Computed values

Formula	Case	Theory	Remark	Result
gaseous MgCl(NMe2)	name: chloro(dimethylamido)magnesium	G0W0@ωB97X-D3(BJ)//ωB97X-D3(BJ)	not checked against measurements	electron binding energy of occupied level 8, numbered downward from the highest with degenerate levels taken together 15.3 eV; electron binding energy of occupied level 9, numbered downward from the highest with degenerate levels taken together 15.8 eV; electron binding energy of occupied level 10, numbered downward from the highest with degenerate levels taken together 19.9 eV; electron binding energy of occupied level 11, numbered downward from the highest with degenerate levels taken together 22.7 eV; electron binding energy of occupied level 12, numbered downward from the highest with degenerate levels taken together 24.0 eV; electron binding energy of occupied level 13, numbered downward from the highest with degenerate levels taken together 26.9 eV
gaseous SbH2(OtBu)	name: (tert-butoxo)dihydridoantimony	G0W0@ωB97X-D3(BJ)//ωB97X-D3(BJ)	not checked against measurements	electron binding energy of occupied level 8, numbered downward from the highest with degenerate levels taken together 13.2 eV; electron binding energy of occupied level 9, numbered downward from the highest with degenerate levels taken together 14.1 eV; electron binding energy of occupied level 10, numbered downward from the highest with degenerate levels taken together 15.4 eV; electron binding energy of occupied level 11, numbered downward from the highest with degenerate levels taken together 15.9 eV; electron binding energy of occupied level 12, numbered downward from the highest with degenerate levels taken together 17.5 eV; electron binding energy of occupied level 13, numbered downward from the highest with degenerate levels taken together 19.2 eV
gaseous CdO	name: cadmium monoxide	G0W0@ωB97X-D3(BJ)//ωB97X-D3(BJ)	not checked against measurements; spin-contaminated	electron binding energy of occupied level 8, numbered downward from the highest with degenerate levels taken together 18.7 eV; electron binding energy of occupied level 9, numbered downward from the highest with degenerate levels taken together 26.4 eV; electron binding energy of occupied level 10, numbered downward from the highest with degenerate levels taken together 28.0 eV
gaseous GaH2(OSiMe3)	name: dihydrido(trimethylsiloxo)gallium	G0W0@ωB97X-D3(BJ)//ωB97X-D3(BJ)	not checked against measurements	electron binding energy of occupied level 8, numbered downward from the highest with degenerate levels taken together 15.0 eV; electron binding energy of occupied level 9, numbered downward from the highest with degenerate levels taken together 16.8 eV; electron binding energy of occupied level 10, numbered downward from the highest with degenerate levels taken together 22.0 eV; electron binding energy of occupied level 11, numbered downward from the highest with degenerate levels taken together 22.8 eV; electron binding energy of occupied level 12, numbered downward from the highest with degenerate levels taken together 26.4 eV; electron binding energy of occupied level 13, numbered downward from the highest with degenerate levels taken together 26.8 eV
gaseous InF3(OMe2)	name: (dimethyl ether)trifluoroindium	G0W0@ωB97X-D3(BJ)//ωB97X-D3(BJ)	not checked against measurements	electron binding energy of occupied level 8, numbered downward from the highest with degenerate levels taken together 15.8 eV; electron binding energy of occupied level 9, numbered downward from the highest with degenerate levels taken together 18.0 eV; electron binding energy of occupied level 10, numbered downward from the highest with degenerate levels taken together 18.0 eV; electron binding energy of occupied level 11, numbered downward from the highest with degenerate levels taken together 18.5 eV; electron binding energy of occupied level 12, numbered downward from the highest with degenerate levels taken together 22.9 eV; electron binding energy of occupied level 13, numbered downward from the highest with degenerate levels taken together 25.3 eV
gaseous SnO(OH)2	name: dihydroxooxotin	G0W0@ωB97X-D3(BJ)//ωB97X-D3(BJ)	not checked against measurements	electron binding energy of occupied level 8, numbered downward from the highest with degenerate levels taken together 18.5 eV; electron binding energy of occupied level 9, numbered downward from the highest with degenerate levels taken together 27.1 eV; electron binding energy of occupied level 10, numbered downward from the highest with degenerate levels taken together 31.4 eV
gaseous SnF4(NH3)	name: amminetetrafluorotin	G0W0@ωB97X-D3(BJ)//ωB97X-D3(BJ)	not checked against measurements	electron binding energy of occupied level 8, numbered downward from the highest with degenerate levels taken together 19.6 eV; electron binding energy of occupied level 9, numbered downward from the highest with degenerate levels taken together 30.6 eV; electron binding energy of occupied level 10, numbered downward from the highest with degenerate levels taken together 35.6 eV; electron binding energy of occupied level 11, numbered downward from the highest with degenerate levels taken together 36.2 eV
gaseous ZnEt(OSiH3)	name: ethyl(siloxo)zinc	G0W0@ωB97X-D3(BJ)//ωB97X-D3(BJ)	not checked against measurements	electron binding energy of occupied level 8, numbered downward from the highest with degenerate levels taken together 13.8 eV; electron binding energy of occupied level 9, numbered downward from the highest with degenerate levels taken together 14.7 eV; electron binding energy of occupied level 10, numbered downward from the highest with degenerate levels taken together 15.3 eV; electron binding energy of occupied level 11, numbered downward from the highest with degenerate levels taken together 16.6 eV; electron binding energy of occupied level 12, numbered downward from the highest with degenerate levels taken together 17.4 eV; electron binding energy of occupied level 13, numbered downward from the highest with degenerate levels taken together 18.2 eV
gaseous SnF4(CO)	name: carbonyltetrafluorotin	G0W0@ωB97X-D3(BJ)//ωB97X-D3(BJ)	not checked against measurements	electron binding energy of occupied level 8, numbered downward from the highest with degenerate levels taken together 19.5 eV; electron binding energy of occupied level 9, numbered downward from the highest with degenerate levels taken together 21.1 eV; electron binding energy of occupied level 10, numbered downward from the highest with degenerate levels taken together 36.3 eV; electron binding energy of occupied level 11, numbered downward from the highest with degenerate levels taken together 37.2 eV; electron binding energy of occupied level 12, numbered downward from the highest with degenerate levels taken together 37.2 eV